First-principles data

Compound; Space group; System; Method; Remark; Result
hafnium trisulphide(010) slab; Cmcm, No. 63; 2 S termination above Hf, from the bulk band edges; r²SCAN+rVV10; -; EA 4.82 eV
VTaO5; P21/c, No. 14; point defect Si_{V}, crystallographic site 4e, x/a = 0.15, y/b = 0.74, z/c = 0.56; r²SCAN with HSE06 band edges; further charges may be stable; "zero-phonon line (ZPL) for electron capture at q = 0 2.67 eV; reorganisation energy λ for electron capture by a centre of charge 0 1.41 eV; mean phonon energy of the q → q − 1 electron-capture transition with q = 0 65 meV; lower limit on the Huang–Rhys factor for electron capture by a center of charge 0 21.7; classical CC-diagram barrier to nonradiative electron trapping by a defect of charge 0 0.28 eV; emission maximum assuming radiative electron capture by a center of charge 0 1.26 eV"
wurtzite beryllia; -; point defect Be_{i}; DFT-HSE06; further charges may be stable; "(2+/1+) defect level above the top of the valence band 6.37 eV; (2+/1+) defect level below the bottom of the conduction band 3.20 eV; (1+/0) defect level above the top of the valence band 6.43 eV; (1+/0) defect level below the bottom of the conduction band 3.14 eV"
phosphorus nitride imide(010) slab; P212121, No. 19; H termination above N and N, from the bulk band edges; DFT-r2SCAN; -; EA 2.20 eV
SrHg3; P63/mmc; (10-10) surface, ending in Sr over Hg; DFT-r2SCAN; -; surface energy per unit area 0.50 J m⁻²
tetragonal chalcocite (cuprous sulfide); -; point defect Cu_{i}, under the most favorable growth conditions for the defect; r²SCAN with HSE06 band edges; -; defect formation energy E^f for a mid-gap Fermi level 1.05 eV
Ga3ZnON3; P1, No. 1; point defect Mn_{Zn}, 1a site at (0.49, 0.5, 0.5); DFT-HSE06; -; "(2+/1+) defect level above the top of the valence band 0.18 eV; (2+/1+) defect level below the bottom of the conduction band 2.43 eV; (1+/0) defect level above the top of the valence band 0.99 eV; (1+/0) defect level below the bottom of the conduction band 1.62 eV"
monoclinic manganese metagermanate(001) slab; -; O termination above O and O; r²SCAN+U; -; on-site magnetic moment μ of the outermost Mn atoms 4.06 μ_B
GaY3S6; Cmc21, No. 36; point defect Y_{Ga}; DFT-HSE06; further charges may be stable; "(0/2-) defect level above the top of the valence band 2.68 eV; (0/2-) defect level below the bottom of the conduction band 0.42 eV"
Fe4Cu3LaO12(100) slab; Im-3, No. 204; half a plane of Fe termination above 2 O, from the bulk band edges; DFT-HSE06; -; EA 5.12 eV
inverse perovskite SnSr3O; -; point defect N_{Sn}, under the most favorable growth conditions for the defect; r²SCAN+rVV10 with HSE06 band edges; -; "energy of formation for net charge +1 with the electron chemical potential at the VBM 2.90 eV; energy of formation for net charge 0 with the electron chemical potential at the VBM 3.02 eV; energy of formation for net charge -1 with the electron chemical potential at the VBM 3.76 eV"
Ru0.15Mo0.85S2; R3m, No. 160; substitutionally disordered alloy; r²SCAN+rVV10; -; "average nearest-neighbor distance d(Mo–S) 2.41 Å; average nearest-neighbor distance d(Ru–S) 2.37 Å"